YRh2Ga2 intermetallic, (100)-oriented slab, ~8 Å thick, indexed on the ordered crystal's axes, outermost Ga replaced by Al by HSE06 -> D(E) averaged from about 0.2 eV below to about 0.2 eV above EF 0.367 states/eV per atom
MgSc2N [P63/mmc] by GAM -> D(E) averaged from about 0.2 eV below to about 0.2 eV above EF 0.966 states/eV per atom
RuZn2Si (ruthenium zinc silicide) [P63/mmc] by BEEF-vdW (remark: doubtful) -> D(E) averaged from about 0.2 eV below to about 0.2 eV above EF 0.404 states/eV per atom
Mg2LaSnGe [I4mm], (100) surface, 13.2 Å film by HSE06 -> D(E) averaged from about 0.2 eV below to about 0.2 eV above EF 0.499 states/eV per atom
La3Ta2N6 (lanthanum tantalum nitride), (101)-oriented slab, approx. thickness 12 Å, Sb instead of the outermost Ta by HSE06 -> D(E) averaged from about 0.2 eV below to about 0.2 eV above EF 0.323 states/eV per atom
Ag4Cu intermetallic [P4/nmm], (110) surface, 8.1 Å thin film by AM05 (remark: doubtful) -> D(E) averaged from about 0.2 eV below to about 0.2 eV above EF 0.230 states/eV per atom
SrPtIn, (001) film, about 14 Å thick (on the ordered crystal's own axes), with Cu for the outermost Pt by HSE06 -> D(E) averaged from about 0.2 eV below to about 0.2 eV above EF 0.452 states/eV per atom
TaWCN [P-6m2], (11-20) surface, 4.4 Å thin film by HSE06 -> D(E) averaged from about 0.2 eV below to about 0.2 eV above EF 0.553 states/eV per atom
Sc3ZnAl2 [P4/mmm] by vdW-DF3-opt2 -> D(E) averaged from about 0.2 eV below to about 0.2 eV above EF 0.543 states/eV per atom
Y5ZrSb6 (yttrium zirconium antimonide) [C2/m], (010) surface, 19.3 Å thin film by r²SCAN -> D(E) averaged from about 0.2 eV below to about 0.2 eV above EF 0.261 states/eV per atom
ZrFeRhGa intermetallic [F-43m], (110) surface, 6.5 Å thin film by r²SCAN -> D(E) averaged from about 0.2 eV below to about 0.2 eV above EF 0.747 states/eV per atom, spin polarisation near the Fermi level -23.42 %, highest spin magnetic moment among all atomic sites 2.637 Bohr magnetons
In2Te (indium telluride), (100)-oriented slab, approx. thickness 9 Å, Ag instead of the outermost In by GGA-PBEsol -> D(E) averaged from about 0.2 eV below to about 0.2 eV above EF 0.525 states/eV per atom